Simulation summary

cobalt digermanide in Fm-3m, No. 225; hybrid DFT (HSE06); volume 14.4 Å³ per atom
CsRbPdH4 in Pmmm; LC-ωPBE; volume 22.8 Å³ per atom